First-principles data

According to r2SCAN+U, Ba2Sr6Ti5Re3O24 in P4/mmm has a density of 6.66 g/cm³, an energy above competing phases of 22 meV/atom and a states at Fermi level of 0.03 per eV per atom.